a single Ru adatom on Cu(100) with Pt in a quarter of its top layer by r2SCAN+rVV10 (remark: the adatom is metastable, as it's lower once it enters or rearranges the surface; the added element's arrangement is assumed) -> minimum adatom–Cu distance in the ground-state adsorption geometry 2.45 Å, vertical adatom height in the most favourable adsorption site, referenced to the clean surface's outermost atom 1.66 Å, Bader charge in the ground-state adsorption site 0.15 e, size of the adatom's Hirshfeld spin moment at its lowest-energy binding site 2.48 μB